First-principles data

O at the coincidence interface of Cu(111) with W(110) (one solute atom per 1.11 nm², matched at 10:8 surface cells, rotated by 5.3°, W strained by -0.3% and -2.3%) was studied in r2SCAN meta-GGA (remark: not checked against measurements; an idealized interface, with no sites tried inside the W; the conductor would break within itself first), where its E_seg^FS, interstitial solute from bulk Cu to the Cu fracture surface (negative = bound) equals -1.91 eV.